| Crystal | System | Functional | Remark | Result |
|---|---|---|---|---|
| bare Mo(110) slab | reaction [C4H9S]* + MoCl5 → Cl* + [C4H9S]MoCl4* at a full inhibitor layer of butanethiol (bound by BuSH → C4H9S* + ½ H2; 5.9 per nm²), 1.54 nm² of surface per supercell | r2SCAN+rVV10 | not checked against measurements | energy of the adsorbed products relative to the separated reactants -0.98 eV; energy of the separated products relative to the separated reactants 1.04 eV |
| Ru(C₂H₅)(CO)₂* → Ru(CO)₂* + C₂H₅* on Ru(10-11) | - | RPBE//rev-vdW-DF2 | this method puts whole depositions too far uphill | reaction energy at infinite separation of the adsorbed species -0.01 eV |
| HF* + O* → OH* + F* on W(110) | - | r2SCAN+rVV10//rev-vdW-DF2 | not checked against measurements | reaction energy at infinite separation of the adsorbed species -0.40 eV |
| bare Cu(111) | reaction HfCl4 → HfCl3* + Cl* at a full inhibitor layer of acetic acid (bound by AcOH → C2H3O2* + ½ H2; 6.7 per nm²), 1.48 nm² cell | r2SCAN+rVV10 | not checked against measurements; the inhibitors move aside, over an unknown barrier | energy of the adsorbed products relative to the separated reactants -2.19 eV |
| elementary step cyclo[CH₂CH₂CH₂CH₂CH₂CH]* ⟶ cyclo[CH₂CH₂CH₂CH₂CHCH]* + H* on the Si-terminated (111) facet of TiSi₂ in the C54 structure | - | optB88-vdW//rev-vdW-DF2 | not checked against measurements | reaction energy at infinite separation of the adsorbed species 0.40 eV |
| amorphous SiO₂ with an areal OH density of 4.1 groups/nm² | reaction O-H* + O-SiH2I* → (O)2SiH2* + HI (later ligand exchange; following O-H* + SiH2I2 → O-SiH2I* + HI; the grafted Si is bonded to one O of the surface), slab model with a 1.45 nm² lateral cell | rev-vdW-DF2//r2SCAN+rVV10 | not checked against measurements; one patch of a glass that a learned potential made | reaction energy including product desorption 0.16 eV; reaction energy ΔE before by-product desorption, products adsorbed -0.11 eV; ΔE_des of the gaseous product 0.27 eV |
| CH₃CH₂CHC(a) → CH₃CHCHC(a) + H(a) on the Rh(111) facet | - | RPBE//rev-vdW-DF2 | not checked against measurements | reaction energy at infinite separation of the adsorbed species 0.26 eV |
| *AlI₃ + *NiCl₂ → *AlClI₃ + *NiCl on the mixed Al/Ni-terminated NiAl(110) surface | - | optB88-vdW//rev-vdW-DF2 | this method puts whole depositions too far uphill; an adsorbate has partly split | reaction energy at infinite separation of the adsorbed species -0.22 eV |
| a-HfO₂ slab with 6.7 surface OH per nm² | reaction O-H* + Hf(NEtMe)4 → O-Hf(NEtMe)3* + HNEtMe (Hf(NEtMe)4 = tetrakis(ethylmethylamido)hafnium) at a full inhibitor layer of butanethiol (bound by BuSH + OH* → C4H9S* + H2O; 3.3 per nm²), 1.19 nm² of surface per supercell | HSE06-D3(BJ)//r2SCAN+rVV10 | not checked against measurements; a surface atom is drawn up, over an unknown barrier; one patch of a glass that a learned potential made | energy of the adsorbed products relative to the separated reactants -0.60 eV |
| the reaction cyclo[CH(SiCl2)CHCHCHCH]* → cyclo[CH(SiCl)CHCHCHCH]* + Cl* on Si-terminated NiSi2(111) | - | RPBE//rev-vdW-DF2 | not checked against measurements | reaction energy at infinite separation of the adsorbed species 0.04 eV |
| SiF₃CH₃ dissociation into CH₃ and SiF₃ on the Ni-terminated (100) surface of δ-Ni₂Si (lattice axes b < a < c) | - | rev-vdW-DF2 | not checked against measurements | reaction energy at infinite separation of the adsorbed species -0.20 eV |
| otherwise H-covered Ge(001)-2×1 | reaction SiH2CH3* → SiH* + CH4(g) (elimination from an adsorbed fragment; the group's CH3 leaves with one of its own H atoms) at the two atoms of one dimer (Ge-SiH2CH3 and Ge-H), 2.56 nm² cell | ωB97M-V//r2SCAN+rVV10 with a CCSD(T) cluster correction | not checked against measurements | reaction energy including product desorption 1.84 eV; reaction energy ΔE before by-product desorption, products adsorbed 1.63 eV; ΔE_des of the gaseous product 0.20 eV |
| H loss from cyclo[CH(SiH₃)CHCHCHCH]* to the surface, giving cyclo[CH(SiH₂)CHCHCHCH]* + H*, on Ni/Si-terminated NiSi(111) | - | RPBE//rev-vdW-DF2 | not checked against measurements | reaction energy at infinite separation of the adsorbed species -0.63 eV |
| the reaction COOH* → CO* + OH* on Ir(111) | - | optB88-vdW//rev-vdW-DF2 | not checked against measurements | reaction energy at infinite separation of the adsorbed species -0.30 eV |
| the reaction AlHI2* → AlHI* + I* on Al-terminated γ-TiAl(110) | - | r2SCAN+rVV10//rev-vdW-DF2 | this method puts whole depositions too far uphill; the slab's lower magnetic state isn't used | reaction energy at infinite separation of the adsorbed species 0.25 eV |
| decomposition of chemisorbed or physisorbed CH₃NC to surface-bound CH₂NC and H on Al/Rh-terminated RhAl(110) | - | rev-vdW-DF2 | not checked against measurements | reaction energy at infinite separation of the adsorbed species 0.62 eV |
| loss of the CH₃CH(CH₂)CH₃ ligand from Al(CH₃CH(CH₂)CH₃)I2* to form AlI₂* and CH₃CH(CH₂)CH₃* on the Al-terminated (110) surface of Al₃Ti | - | r2SCAN+rVV10//rev-vdW-DF2 | this method puts whole depositions too far uphill; an adsorbate has partly split | reaction energy at infinite separation of the adsorbed species 0.26 eV |
| clean (110)-oriented InAs surface | reaction Mg (adatom) + In (top layer) → Mg (top layer) + In (adatom) (an adatom's exchange into the top layer), slab model with a 1.57 nm² lateral cell | RPBE//r2SCAN+rVV10 | not checked against measurements | net energy change on reaction, ΔE -0.51 eV |
| reaction SiF₂CH₃(a) → SiFCH₃(a) + F(a) on RhSi(011) in the MnP structure with Si termination (axes b < a < c) | - | RPBE//rev-vdW-DF2 | not checked against measurements | reaction energy at infinite separation of the adsorbed species -0.51 eV |
| bare TiN(100) facet | reaction SiMe3Cl → SiMe3* + Cl* (dissociative adsorption), slab model with a 1.16 nm² lateral cell | rev-vdW-DF2//r2SCAN+rVV10 | not checked against measurements | E_rxn (product vs. separated reactants) -0.65 eV; reaction energy relative to the separated reactants, product at the best site found -1.11 eV |
| hydroxylated wurtzite ZnO(0001), with 5.6 bridging OH per nm² | etch step *Zn + *OH + HF(g) → *Zn-F + H2O(g) (HF turning OH into H2O), 1.08 nm² cell | rev-vdW-DF2//r2SCAN+rVV10 | not checked against measurements; the polar slab has an unscreened field | net reaction energy including product desorption, relative to the separated reactants -0.37 eV; reaction energy from the separated reactants to the separated products, at the best site found -0.47 eV |
| reaction TiBr4* + SiH3* → TiBr3* + SiH3Br* on Si-terminated TiSi(210) (axes b < c < a) | - | optB88-vdW//rev-vdW-DF2 | this method puts whole depositions too far uphill | reaction energy at infinite separation of the adsorbed species -0.07 eV |
| hydroxylated m-ZrO₂(-111) slab carrying 4.5 bridging OH per nm² | reaction [C4H9O]* + Ru(tmm)(CO)3 → [C4H9O]Ru(tmm)(CO)2* + CO (Ru(tmm)(CO)3 = tricarbonyl(trimethylenemethane)ruthenium) at a full inhibitor layer of butanal (bound by butanal + H* → C4H9O*; 3.0 per nm²), 1.33 nm² of surface per supercell | optB88-vdW//r2SCAN+rVV10 | not checked against measurements; the separated products may be too high | energy of the separated products relative to the separated reactants 1.26 eV |
| the reaction CH2CH* → CH2C* + H* on Si-terminated Mo3Si(110) | - | rev-vdW-DF2 | not checked against measurements | reaction energy at infinite separation of the adsorbed species 0.28 eV |
| reaction cyclo[CH₂CH₂CH₂CHCH]* → cyclo[CH₂CH₂CHCHCH]* + H* on Si-terminated NbSi₂(10-12) | - | RPBE//rev-vdW-DF2 | not checked against measurements | reaction energy at infinite separation of the adsorbed species 0.07 eV |
| reaction SiCl* → Cl* + Si* on Si-terminated hexagonal MoSi2(10-11) | - | RPBE//rev-vdW-DF2 | not checked against measurements | reaction energy at infinite separation of the adsorbed species 0.00 eV |
| hydrogen-terminated silicon (110) surface with one H atom on each topmost Si | reaction Si-H* + AsH3 → Si-AsH2* + H2, 1.25 nm² of surface per supercell | HSE06-D3(BJ)//r2SCAN+rVV10 | not checked against measurements | energy of the adsorbed products relative to the separated reactants -0.55 eV; energy of the separated products relative to the separated reactants -0.49 eV; gaseous product desorption energy 0.06 eV |